Simulation summary

1. Y3CuAl5 in P-62m: PET-MAD-S 1.6 (machine-learned potential) volume 20.3 Å3/atom
2. LaMgNi2P2 in P-3m1, -0.5% equibiaxial strain in (11-20): LAK electronic DOS in a window of about ±0.2 eV centered on the Fermi energy 0.464 states/eV per atom
3. As4BGaIn2 in Pmm2: HSEsol computed bandgap 0.64 eV
4. AgCl4Li3 in R3m, +2% equibiaxial strain in (0001): BLYP strain energy E_s 1.982 meV/atom, mean in-plane normal stress in the tension-positive convention 0.642 GPa
5. BaGa4Ge3 in P4/mmm: GGA-PBEsol lowest optical-branch frequency at the BZ center (negative for an imaginary mode) 51.10 1/cm, phonon-induced electrical resistivity parallel to the basal plane at 300 K 12.39 uOhm cm, phonon-limited electrical resistivity ρ_c at 300 K 82.06 uOhm cm, electron-phonon coupling constant λ 0.538, conduction-electron mean free path at 300 K 8.404 nm
6. LaOs2Si2 in I4/mmm, at the lattice parameters of TbOs2Si2: LDA electronic DOS in a window of about ±0.4 eV centered on the Fermi energy 0.519 states/eV per atom
7. AlAsGa2P4 in Amm2: MACE-MPA-0 (machine-learned potential) volume 21.4 Å3/atom
8. Cu4Ni in I4/m, -1.2% equibiaxial strain in (001): optPBE-vdW computed bandgap 0.00 eV [observed: unstrained Cu0.8Ni0.2 (alloy): band gap = 0 eV (metallic, no gap)]